DFT results

When Ti<sub>2</sub>TaP<sub>2</sub> (P4/mbm) is calculated with DFT-r2SCAN, the reflectance at 450 nm is 47 %, the reflectance at 550 nm is 49 %, the reflectance at 633 nm is 55 % and the reflectance at 650 nm is 57 %. We ran r2SCAN+rVV10 on Ba3Ag4Bi4 (Immm) and found that its reflectance at 450 nm is 51 %, its reflectance at 550 nm is 51 %, its reflectance at 633 nm is 48 % and its reflectance at 650 nm is 47 %.